Computed values

Rh (space group Fm-3m), Al-N pair (Al on Rh's site and interstitial N), 108-site supercell, 4.27 Å apart, sharing 1 host neighbour, N beside 6 Rh
functional: PBEsol on rescaled r2SCAN geometries
remark: not checked against measurements
binding energy (positive for attraction): 0.057 eV